Computed values

Ba3HfTi2O9 (P-3m1) by DFT (r2SCAN) (remark: has imaginary modes; without LO-TO splitting) -> ω_max(Γ) 778 1/cm
NiPt2Se6 (C2/m) by r2SCAN with spin–orbit coupling (remark: The undoped crystal's own electrons and holes change the coefficient by 10 μV/K or more up to 10²⁰ per cm³ at 300 K, up to 10²⁰ at 600 K and up to 10²¹ at 900 K, and the second set's often at heavier doping and lower temperature too. Those values, of which some even have their sign reversed, hang on the overlap, and on giving electrons and holes the same relaxation time. r2SCAN can close a real gap. HSE06 gives these bands a gap of 0.11 eV) -> undoped Seebeck coefficient at 300 K -63 μV/K, undoped Seebeck coefficient at 600 K -72 μV/K, undoped Seebeck coefficient at 900 K -59 μV/K
Ni3V2O8 (Cmce) by r2SCAN+U -> Ni root mean square displacement (1D RMSD) at 298 K 0.067 angstrom, V root mean square displacement (1D RMSD) at 298 K 0.060 angstrom, O root mean square displacement (1D RMSD) at 298 K 0.078 angstrom
Fe6Ga (R-3m) by DFT (PBEsol) -> ρ(300 K) 28.0 micro-ohm cm
PbCo2(HPO3)3 (Cm) by r2SCAN+U -> mean vibrational wavenumber of the Pb sublattice 65 1/cm, mean vibrational wavenumber of the Co sublattice 199 1/cm, mean vibrational wavenumber of the H sublattice 1473 1/cm, mean vibrational wavenumber of the P sublattice 582 1/cm, mean vibrational wavenumber of the O sublattice 473 1/cm
BaFe(SeO4)2 (P-1), at 300 K by r2SCAN+U -> phonon frequency below which 50% of the heat is carried 50 1/cm, phonon frequency below which 90% of the heat is carried 168 1/cm
CdIn4P4Se (R3m), holes by HSE06 with spin–orbit coupling -> (PF/τ)_max (300 K, abs(S) ≥ 100 μV/K) 4.7 ×10¹⁰ W/(m K² s)
Ba2Bi2S5 (C2/m) by r2SCAN+rVV10 -> phonon free energy Fph(50 K) 24 meV per atom, phonon free energy Fph(100 K) 18 meV per atom, phonon free energy Fph(200 K) -7 meV per atom, phonon free energy Fph(298 K) -44 meV per atom, phonon free energy Fph(600 K) -199 meV per atom, phonon free energy Fph(1000 K) -465 meV per atom